DFT results

α-diplatinum silicide, +1.5% biaxial strain in the (001) plane
functional: PBEsol
resistivity–mean free path product in the basal plane: 16.31 10⁻¹⁶ Ω m²
ρλ along the c-axis: 6.584 10⁻¹⁶ Ω m²
energy difference ΔE with respect to the unstrained lattice: 7.286 meV/atom
average in-plane stress (tensile positive): 4.744 GPa

ε-ZrH2 (space group I4/mmm), at 4 GPa
functional: PBE
resistivity–mean free path product in the basal plane: 19.86 10⁻¹⁶ Ω m²
ρλ along the c-axis: 17.99 10⁻¹⁶ Ω m²

AlB2-type yttrium diboride
functional: PBE
resistivity–mean free path product in the basal plane: 10.47 10⁻¹⁶ Ω m²
ρλ along the c-axis: 14.42 10⁻¹⁶ Ω m²

copper, -1.6% biaxial strain in the (001) plane
functional: WC
resistivity–mean free path product in the basal plane: 6.495 10⁻¹⁶ Ω m²
ρλ along the c-axis: 6.374 10⁻¹⁶ Ω m²

ordered Ta0.5Nb0.5Ru (space group P4/mmm, No. 123)
functional: r²SCAN
resistivity–mean free path product in the basal plane: 8.222 10⁻¹⁶ Ω m²
ρλ along the c-axis: 8.195 10⁻¹⁶ Ω m²

γ′-TaCo3, +2% uniaxial strain along [001]
functional: r²SCAN
resistivity–mean free path product in the basal plane: 10.98 10⁻¹⁶ Ω m²
ρλ along the c-axis: 10.65 10⁻¹⁶ Ω m²
energy difference ΔE with respect to the unstrained lattice: 4.438 meV/atom
longitudinal stress in uniaxial tension (+) or compression (−): 6.082 GPa

alpha-scandium, -4.5% uniaxial strain along [0001], other dimensions held
functional: r²SCAN
resistivity–mean free path product in the basal plane: 14.07 10⁻¹⁶ Ω m²
ρλ along the c-axis: 5.063 10⁻¹⁶ Ω m²
energy difference ΔE with respect to the unstrained lattice: 16.84 meV/atom
longitudinal stress in uniaxial tension (+) or compression (−): -4.944 GPa

RuMo (space group R-3m, No. 166)
functional: PBEsol
resistivity–mean free path product in the basal plane: 4.181 10⁻¹⁶ Ω m²
ρλ along the c-axis: 6.090 10⁻¹⁶ Ω m²